DFT results

Formula & Space group & experimental value & Method & Result \\
\hline
Sr2Pd6BiP & No. 59 & - & r²SCAN & states at Fermi level with spin-orbit coupling 0.28 per eV per atom \\
NdCuS2 & No. 14 & - & r²SCAN shifted to the HSE06 gap & refractive index at long wavelengths 2.80; electronic permittivity 7.82; refractive index at 589 nm 3.17; birefringence at long wavelengths 0.108; birefringence at 589 nm 0.223; onset of direct absorption at 1 per μm 2.13 eV \\
Ba3Sr4Sn4 & No. 71 & - & r²SCAN & elastic constant (C44) 9.8 GPa; elastic constant (C55) 16.0 GPa; elastic constant (C66) 23.4 GPa \\
CrCo5P & No. 123 & - & r²SCAN & volume 11.0 Å³ per atom \\
Bi6PuO12 & P-1 & - & r²SCAN+U & energy above hull 26 meV/atom; density 9.12 g/cm³ \\
SrSnVO5 & C2/c & - & r²SCAN+U shifted to the HSE06 gap & refractive index at long wavelengths 1.92; electronic permittivity 3.69; refractive index at 589 nm 1.97; birefringence at long wavelengths 0.099; birefringence at 589 nm 0.111; Abbe number 19 \\
In8GaSn2 & Immm & - & r²SCAN & volume 26.6 Å³ per atom \\
Y5MgCu4 & P4/mmm & - & r²SCAN & mean Bader charge (Y) 1.41 e; mean Bader charge (Mg) -0.63 e; mean Bader charge (Cu) -1.61 e \\
AuTe2Se & No. 12 & - & r²SCAN+rVV10 & resistivity times mean free path along worst axis 15.2 ×10⁻¹⁶ Ω m² \\
Hf3Au2Al4 & No. 12 & - & r²SCAN & shear modulus 74.2 GPa; Young's modulus 189 GPa; Poisson ratio 0.27; density 10.8 g/cm³; hydrostatic bulk modulus 136 GPa; universal anisotropy index 0.29 \\
Ag4Zn2Ga & No. 65 & - & r²SCAN & permittivity at 633 nm (ε1) -5.7; permittivity at 633 nm (ε2) 17 \\
HgZrSe2 & No. 166 & - & r²SCAN+rVV10 & mean Bader charge (Hg) 0.05 e; mean Bader charge (Zr) 2.00 e; mean Bader charge (Se) -1.02 e \\
NbSbSe4 & C2/m & - & r²SCAN+rVV10 & elastic constant (C46) -13.1 GPa \\
NiRh3Ir3 & No. 176 & - & r²SCAN & nearest neighbours (Ir–Ir) 2.64 Å; nearest neighbours (Rh–Ir) 2.65 Å; nearest neighbours (Ni–Ir) 2.66 Å \\
TiNbVW & No. 216 & - & r²SCAN & site moments (Ti) 0.77 μB; site moments (Nb) 0.17 μB; site moments (V) 1.51 μB; site moments (W) -0.38 μB \\
Na2CdSiS4 & No. 82 & - & r²SCAN shifted to the HSE06 gap & refractive index at 589 nm (across c) 2.12; refractive index at 589 nm (along c) 2.09 \\
Ti4Sn2CN & No. 164 & - & r²SCAN & interband ε2 (3 eV) 13; interband ε2 (5 eV) 10 \\
LaHg3 & No. 194 & density = 12.3 g/cm³ (Ni3Sn type, hexagonal, X-ray density, calculated from measured cell) & r²SCAN & density 11.8 g/cm³ \\
Cu3Ga3Te4Se2 & No. 5 & - & r²SCAN+rVV10 & elastic constant (C11) 88.2 GPa; elastic constant (C12) 49.7 GPa; elastic constant (C13) 47.4 GPa; elastic constant (C22) 86.2 GPa; elastic constant (C23) 49.6 GPa; elastic constant (C33) 88.8 GPa \\
Cs2TlAlAs2 & No. 72 & - & r²SCAN+rVV10 & mean Bader basin volume (Cs) 39.5 Å³; mean Bader basin volume (Tl) 29.1 Å³; mean Bader basin volume (Al) 8.5 Å³; mean Bader basin volume (As) 40.5 Å³ \\
Li6MgO4 & P42/nmc & - & HSE06 & calculated least direct gap 6.32 eV; calculated band gap with spin-orbit coupling 6.31 eV \\
AgAu2GeSe4 & No. 23 & - & r²SCAN+rVV10 & states at Fermi level with spin-orbit coupling 0.67 per eV per atom \\
ZnNiPdO4 & No. 74 & - & r²SCAN+U & volume 10.8 Å³ per atom \\
Sr3Pd8In & No. 160 & - & r²SCAN & plasma frequency 2.75 eV; rms Fermi velocity 3.91 ×10⁵ m/s; resistivity times mean free path 26.7 ×10⁻¹⁶ Ω m²; lowest plasma frequency 2.43 eV; highest plasma frequency 2.89 eV; resistivity times mean free path along best axis 24.5 ×10⁻¹⁶ Ω m² \\
Rb2CuI2Cl2 & No. 64 & - & r²SCAN+U+rVV10 & field gradient Vzz (Rb) 1.31 ×10²¹ V/m²; field gradient's asymmetry (Rb) 0.01; quadrupole coupling size (Rb) 4.23 MHz; highest NQR line (Rb) 2.12 MHz; field gradient Vzz (Cu) -7.95 ×10²¹ V/m²; field gradient's asymmetry (Cu) 0.26 \\
La2Rh3Si5 & No. 72 & - & r²SCAN & states at the Fermi level 0.49 per eV per atom \\
CaYMgZn & No. 216 & - & r²SCAN & wavelength (dip in reflectance) 620 nm; reflectance (dip in reflectance) 46 % \\
LaPdZn11 & C2/m & - & r²SCAN & states at the Fermi level 0.32 per eV per atom \\
AlBO3 & Pnma & - & r²SCAN & field gradient Vzz (Al) 1.51 ×10²¹ V/m²; field gradient's asymmetry (Al) 0.69; quadrupole coupling size (Al) 5.34 MHz; highest NQR line (Al) 1.49 MHz; field gradient Vzz (B) 3.11 ×10²¹ V/m²; field gradient's asymmetry (B) 0.10 \\
Sc5Rh2 & No. 15 & - & r²SCAN & field gradient Vzz (Rh) 10.2 ×10²¹ V/m²; field gradient's asymmetry (Rh) 0.24 \\
Rb2U3IrO12 & No. 166 & - & r²SCAN & electrons per atom (filled shells, Rb 4p) 6.0; band centre from the valence band top (filled shells, Rb 4p) -10.88 eV; electrons per atom (filled shells, U 6d) 1.7; band centre from the valence band top (filled shells, U 6d) -4.50 eV; electrons per atom (filled shells, U 5f) 2.5; band centre from the valence band top (filled shells, U 5f) -3.15 eV \\
Ca2Pt4GeSb3 & No. 115 & - & r²SCAN & electrons per atom (filled shells, Sb 5s) 1.6; band centre from the Fermi level (filled shells, Sb 5s) -10.27 eV; electrons per atom (filled shells, Sb 5p) 3.6; band centre from the Fermi level (filled shells, Sb 5p) -4.13 eV \\